| Compound | Space group | System | Method | Formation energy [eV/atom] | measured |
|---|---|---|---|---|---|
| La₃Mn₂PN₄ | P4/mmm | - | r²SCAN | -1.26 | - |
| FrFe2Cl7 | P2/c | - | r2SCAN+U | -1.30 | - |
| V₄BeC₄ | I4/m | - | PBEsol | -0.38 | - |
| CaAl₂SiC₃ | Pnma | - | r²SCAN | -0.21 | - |
| Cu₂PtRuO₅ | P2/m | - | r²SCAN | -0.65 | - |
| MgHgO2 | R-3m | - | r2SCAN+rVV10 | -1.74 | - |
| NiAs-type NiTe | P63/mmc | - | r²SCAN | -0.15 | formation enthalpy = -37.6 kJ/mol (NiAs type, 298 K) |
| cubic N₂O₄ | - | no spin | r2SCAN+rVV10 | -0.23 | - |
| GaSnNO₄ | P2₁ | - | r2SCAN+rVV10 | -1.60 | - |
| CaZnSnN₂ | R3̄m | - | r²SCAN | -0.47 | - |
| Zr2TaCu2C3 | I4/mmm | - | r²SCAN | -0.58 | - |
| MgAuInS₂ | C2/m | - | r2SCAN+rVV10 | -0.94 | - |